We ran DFT-PBEsol on cubic Y6Al2O(111) (space group Fm-3m) (5.5 Å film) and found that its WF is 3.64 eV. We ran r2SCAN+D3(BJ) on a 2D slab of monoclinic CuNb2Se6 (space group C2/m) (1 layer) and found that its WF is 5.21 eV. When trigonal YIr2O6(11-20) (space group P-31m) (7.8 Å film) is calculated with DFT-r2SCAN (remark: not the ground state), the WF is 5.40 eV. We ran DFT-HSE06 on hexagonal SrMgGa4(11-20) (space group P-6m2) (6.6 Å film) and found that its WF is 3.36 eV. When the (100) surface of HfPd4In3 (space group I4/mmm) (11.6 Å film) is calculated with DFT (LDA), the WF is 4.57 eV. When orthorhombic IrRh(010) (space group Pmmn) (11.4 Å film) is calculated with DFT-r2SCAN, the WF is 5.39 eV. We ran HISS on monoclinic Ta4CN(010) (space group C2/m) (4.6 Å film) and found that its WF is 3.60 eV. When trigonal BaSrPd2P2(11-20) (space group P-3m1) (4.1 Å film) is calculated with DFT-r2SCAN, the WF is 2.39 eV. We ran DFT-r2SCAN on tetragonal BaIr4Ge6(001) (space group I-42m) (13.4 Å film) and found that its WF is 3.85 eV. We ran DFT-PBEsol on tetragonal Hf2Rh2In(100) (space group P4/mbm) (3.8 Å film) and found that its WF is 4.00 eV. When the (111) surface of L12 ZrPt3 (space group Pm-3m) (9.2 Å film) is calculated with HSE12, the WF is 5.20 eV. We ran DFT-PBEsol on tetragonal YCoSi(100) (space group P4/nmm) (5.9 Å film) and found that its WF is 3.46 eV. We ran DFT-HSE06 on monoclinic Sc4CN(010) (space group C2/m) (8.1 Å film) and found that its WF is 3.13 eV. When a 2D slab of rhombohedral tantalum ditelluride (TaTe2) (space group R3m) (3 layers) is calculated with rVV10, the WF is 5.09 eV. We ran DFT-r2SCAN on the (010) surface of YRuSi (space group Pnma) (8.6 Å film) and found that its WF is 3.67 eV. When tetragonal Ga5P4Sb(100) (space group I-4) (4.4 Å film) is calculated with DFT-PBEsol, the WF is 4.65 eV. We ran DFT (LDA) on tetragonal Zr2ZnAl(100) (space group I4/mmm) (8.6 Å film) and found that its WF is 3.49 eV. When tetragonal Pd2InGa(110) (space group P4/mmm) (10.9 Å film) is calculated with vdW-DF-cx, the WF is 4.67 eV. When orthorhombic Ir3Zn2Ga(010) (space group Cmmm) (12.7 Å film) is calculated with DFT-PBEsol, the WF is 5.14 eV. We ran DFT (LDA) on tetragonal Ir5CuAl4(110) (space group P4/mmm) (6.3 Å film) and found that its WF is 5.16 eV. We ran DFT-PBEsol on a (110) film of NbPt2 (about 10 Å thick, with Hf for the outermost Nb) and found that its WF is 4.56 eV. When monoclinic PtSn2(001) (space group P21/c) (12.0 Å film) is calculated with DFT-PBEsol, the WF is 4.38 eV. When a 2D slab of InSb2Te4 is calculated with sX-LDA, the WF is 4.87 eV. We ran DFT (LDA) on the (10-10) surface of Hf3IrAu2Al3 (space group P-62m) (17.3 Å film) and found that its WF is 3.58 eV. We ran DFT-r2SCAN on cubic Sc6Sn2N(111) (space group Fm-3m) (5.1 Å film) and found that its WF is 3.89 eV. When hexagonal TiAgIn(11-20) (space group P63/mmc) (7.0 Å film) is calculated with r2SCAN+D3(BJ), the WF is 4.53 eV. When the (001) surface of TiPd4 (space group I4/m) (3.8 Å film) is calculated with DFT-r2SCAN, the WF is 4.58 eV. We ran DFT-r2SCAN on trigonal Ni2AuCuSn4(10-10) (space group P-3m1) (3.5 Å film) and found that its WF is 4.47 eV. When a film, in (11-20) orientation, of FePt2Au (about 8 Å thick, with Ag for the outermost Au) is calculated with DFT-PBEsol, the WF is 4.81 eV. We ran DFT-PBEsol on the (100) surface of NbW2 (space group Cmmm) (4.8 Å film) and found that its WF is 3.99 eV. When a (010) film of YPtAg (about 14 Å thick (on the ordered crystal's own axes), with Lu for the outermost Y) is calculated with TM, the WF is 2.97 eV. When the (110) surface of Co2PtPd (space group P4/mmm) (5.6 Å film) is calculated with DFT-r2SCAN, the WF is 4.87 eV.